First-principles data

In the lab, Y2MnS4 (orthorhombic, Cmcm) shows a density of 3.975 g/cm³ (X-ray density). Calculations on Y2MnS4 in Fd-3m with PBEsol yield a lattice constant a of 10.93 Å, a density of 3.676 g/cm³, a mean distance to the nearest neighbour of 2.492 Å, a shortest distance from S to its first shell of neighbours of 2.405 Å and a longest distance from S to its first shell of neighbours of 2.709 Å. Experimentally, unstrained Ba2YNbO6 (Fm-3m) has a static permittivity of 33 (at 1 MHz). Calculations on Ba2YNbO6 in Fm-3m (+1% uniaxial strain along [111], other dimensions held) with PBEsol yield a static permittivity of 90.3. With HSE06, we obtain for Li2ZnBr2I2 in P1 (-1% uniaxial strain along [010]) a longest distance from Br to its first shell of neighbours of 2.545 Å and a mean transverse strain of 0.383 %. Calculations on BeHgPbSe4 in Aem2 with LDA yield a theoretical band gap of 0.00 eV.